Computed values

[CCSD(T) with measured sublimation enthalpies] reaction 3 WOF4(g) + 3/2 CH3CH(CH3)OH(g) → W(s) + 2 WF6(g) + 9/2 CO(g) + 6 H2(g): change in enthalpy on reaction, ΔH, at 298 K = 7.50 eV
[ωB97M(2) with measured sublimation enthalpies] the reaction Cu(hfac)(cod)(g) + 3/8 Si2H6(g) → Cu(s) + 3/4 SiH3OC(CF3)(CHC(CF3)(O))(g) + 5/8 cyclo[CH2CHCHCH2CHCHCHCH](g) + 3/8 cyclo[CHCHCHCHCHCHCHCH](g) + 3/8 C2H4(g) + 1/2 CO(g) + 3/2 HF(g), cod: 1,5-cyclooctadiene, hfac: hexafluoroacetylacetonate (remark: the same calculation in ωB97M-V missed its lab check): change in enthalpy on reaction, ΔH, at 298 K = 1.22 eV
[ωB97M(2) with measured sublimation enthalpies] reaction Ir(CH2CHCH2)(CO)3(g) → Ir(s) + 3/2 C2H2(g) + 3 CO(g) + H2(g) (remark: the same calculation in ωB97M-V missed its lab check): change in enthalpy on reaction, ΔH, at 298 K = 4.87 eV